Simulation summary

Ba2BiSbO6 (space group R-3) was studied in rSCAN (remark: doubtful: it includes the strain energy of another functional's geometry), where its energy of mixing from BaBiO3 and BaSbO3 in the R-3 structure equals -146.2 meV/atom.